Crystal; Functional; Remark; Reaction barrier measured from the adsorbed reactant [eV]
CH₂CHC(ads) → CHCHC(ads) + H(ads) on the Mo(321) surface; rev-vdW-DF2; this method missed its lab check; 0.56
CH₃CH(CH₃)C(CH₃)CH₃(ads) → CH₃C(CH₃)C(CH₃)CH₃(ads) + H(ads) on the Ru(101̄1) surface; RPBE//rev-vdW-DF2; -; 0.03